Ni6V [R-3m]; r²SCAN; interband ε2 (0.5 eV): 134; interband ε2 (0.75 eV): 123; interband ε2 (1 eV): 87; interband ε2 (1.25 eV): 57; interband ε2 (1.5 eV): 47; interband ε2 (2 eV): 25
AlZnCuY [F-43m]; r²SCAN; interband ε2 (0.5 eV): 0.96; interband ε2 (0.75 eV): 4.0; interband ε2 (1 eV): 6.0; interband ε2 (1.25 eV): 9.1; interband ε2 (1.5 eV): 16; interband ε2 (2 eV): 30
In5Pd4Ir [P4/mmm]; r²SCAN; interband ε2 (0.5 eV): 51; interband ε2 (0.75 eV): 22; interband ε2 (1 eV): 15; interband ε2 (1.25 eV): 7.9; interband ε2 (1.5 eV): 6.2; interband ε2 (2 eV): 8.3
SnInTa4C2 [P-6m2]; r²SCAN; interband ε2 (0.5 eV): 56; interband ε2 (0.75 eV): 41; interband ε2 (1 eV): 41; interband ε2 (1.25 eV): 32; interband ε2 (1.5 eV): 21; interband ε2 (2 eV): 15
Ir4La3P4 [Immm]; r²SCAN; interband ε2 (3 eV): 16; interband ε2 (5 eV): 9.0
Ga3IrSc [Pm-3m]; r²SCAN; interband ε2 (0.5 eV): 65; interband ε2 (0.75 eV): 44; interband ε2 (1 eV): 27; interband ε2 (1.25 eV): 23; interband ε2 (1.5 eV): 21; interband ε2 (2 eV): 18
NdCrGe3 [P63/mmc]; r²SCAN; interband ε2 (3 eV): 21; interband ε2 (5 eV): 11
Au2Ca5 [C2/c]; r²SCAN; interband ε2 (0.5 eV): 78; interband ε2 (0.75 eV): 38; interband ε2 (1 eV): 23; interband ε2 (1.25 eV): 18; interband ε2 (1.5 eV): 14; interband ε2 (2 eV): 9.0